* Bi2SbGaTe6 [Pm, no. 6], atomically thin sheet, 2-layer: HSEsol calculated E_gap 0.39 eV